Simulation summary

* Cl2 on p(2×2)-O/Ir(111), 0.25 ML O in fcc hollows, coverage 0.98 per nm², intact: r²SCAN+rVV10 (remark: at best metastable, as a reacted form is lower in r2SCAN+rVV10) shortest bond from adsorbate Cl to surface Ir 2.29 angstrom, largest change in Cl–Cl bond distance upon adsorption 0.249 angstrom